When dissociative electron attachment to gas-phase TiH<sub>2</sub>F<sub>2</sub> yielding TiHF<sub>2</sub>⁻ + H is calculated with r²SCAN-D4//ωB97X-D3(BJ) (remark: not checked against measurements), the 0 K thermochemical limit for the reaction is 1.48 eV.

When a substitutional nitrogen impurity (N_O) in an amorphous oxide of In and Zn in the atomic ratio 1:1 (at an O site originally bonded to In at 2.10 Å, In at 2.14 Å, In at 2.17 Å, In at 2.18 Å) is calculated with DFT (r2SCAN) (remark: a learned potential made the glass; not checked against measurements, and a related check on crystals missed; the RPA puts such levels lower in energy; one site in one model), the (+1/-1) thermodynamic transition level below the conduction band edge is 0.26 eV.

We ran r²SCAN+rVV10 on a single Mo adatom on W(110) with Bi in a quarter of its top layer (remark: this method missed its lab check on metal adatoms; the adatom is metastable, as it's lower once it enters or rearranges the surface; the added element's arrangement is assumed) and found that its energy change on adsorbing an isolated atom on the surface (negative if bound) is -4.017 eV.

We ran r²SCAN ΔSCF on r²SCAN+rVV10 geometries on a Si atom (in ClH2Si; bonded to 2 H and Cl, and to O of the surface) of the adsorbed product of the step O-SiMe3* + SiH2Cl2 → O-SiH2Cl* + SiMe3Cl (earlier: SiMe3(NMe2) binds at O-H and loses NMe2 as HNMe2) on (101) surface of α-cristobalite SiO<sub>2</sub> with a single-silanol density of 4.9 nm⁻² (coverage 0.61 per nm²) (remark: not checked against measurements; the product may have lower forms) and found that its Si 2p3/2 CLS (reference: Si bonded to 2 H and 2 Cl in SiH<sub>2</sub>Cl<sub>2</sub> gas) is -0.55 eV, its initial-state term of the Si 2p3/2 BE shift against Si with bonds to 2 H and 2 Cl in SiH<sub>2</sub>Cl<sub>2</sub> vapour is -0.02 eV and its final-state contribution to the Si 2p3/2 core-level shift relative to Si bonded to 2 H and 2 Cl in gas-phase SiH<sub>2</sub>Cl<sub>2</sub> is -0.53 eV.

We ran r²SCAN+rVV10//PBE0-D3(BJ) on the gas-phase reaction Cl2 → 2 Cl (remark: not checked against measurements) and found that its 298 K enthalpy of reaction is 245.2 kJ mol⁻¹.

We ran ωB97M-V/SMD//B3LYP-D4 on the transition state in the aqueous cleavage of the Ge-H bond of GeH3-H by HF2⁻ (3 further explicit waters, etchant at 1 mol/L, direct path with no adduct; at this point: Ge-F forms, Ge-H breaks and H transfer) and found that its Wiberg bond order (WBO) of the germanium–hydrogen bond to the leaving group is 0.38, its central Ge atomic charge (IAO) is 0.69 e, its intrinsic atomic orbital (IAO) charge of the departing hydrogen is -0.25 e and its bond order (Wiberg) of the nascent Ge–F bond is 0.37.

When one impact of a neutral 12 eV H atom on clean Si(100)-p(2×2) with buckled dimers (incident along the normal, aimed at a point 0.1 Å from the middle of the widest gap between the top atoms, on a line that passes 2.00 Å from Si 1.4 Å below the top and 0.10 Å from Si 2.7 Å below the top, slab at 0 K, depths below the host's highest atom, negative above it) is calculated with r²SCAN molecular dynamics (remark: one trajectory, not a mean), the E<sub>kin</sub> of the slab at 0.2 fs is 0.00 eV, the E<sub>kin</sub> of the slab at 1.5 fs is 0.00 eV, the E<sub>kin</sub> of the slab at 2.8 fs is 0.00 eV, the E<sub>kin</sub> of the slab at 4.1 fs is 0.00 eV, the E<sub>kin</sub> of the slab at 5.4 fs is 0.02 eV and the E<sub>kin</sub> of the slab at 6.4 fs is 0.56 eV.

When MoOCl<sub>2</sub>* dissociation to MoCl<sub>2</sub>* + O* over the hexagonal MoSi<sub>2</sub>(10-11) surface with Si termination is calculated with optB88-vdW//rev-vdW-DF2 (remark: this method puts whole depositions too far uphill; a bond is so stretched that an adsorbate may be little more than its pieces), the reaction energy at infinite separation of the adsorbed species is 0.33 eV.

We ran r²SCAN-D4//ωB97X-D3(BJ) on the gas-phase dissociative ionization e⁻ + PhNHMe → Ph + NHMe⁺ (rearranged) + 2 e⁻ (parent molecule: N-methylaniline) and found that its 0 K thermochemical limit for the reaction is 10.16 eV.

We ran DD-r²SCAN on Ni on B's site in BN in F-43m (in its lowest form at each charge) (remark: not checked against measurements) and found that its (+1/0) thermodynamic transition level above the valence band edge is 0.36 eV, its pressure derivative of the (+1/0) level position above the valence-band maximum is 3 meV/GPa and its d(E<sub>C</sub> − E<sub>T</sub>)/dp, +1/0 level is 1 meV/GPa.

When AlMe2Cl adsorbed on Ru(0001), with a full layer of H in fcc hollows (coverage 0.99 per nm², intact) is calculated with rev-vdW-DF2 (remark: not checked against measurements; counts from the monomer, though the vapour can be largely dimers), the electronic adsorption energy ΔE<sub>ads</sub>, exothermic negative is -0.50 eV.

We ran r²SCAN+rVV10 on Hf<sub>0.5</sub>Zr<sub>0.5</sub>O<sub>2</sub> (polar orthorhombic, No. 29) doped with La on 3.12% of cation sites and F on 1.56% of anion sites (stress-free, one quasi-random Zr16Hf15LaO63F cell) and found that its average dynamical charge of La, Born (transverse) is 4.31 e, its average dynamical charge of Hf, Born (transverse) is 5.24 e, its average dynamical charge of Zr, Born (transverse) is 5.32 e, its average dynamical charge of O, Born (transverse) is -2.64 e and its average dynamical charge of F, Born (transverse) is -1.62 e.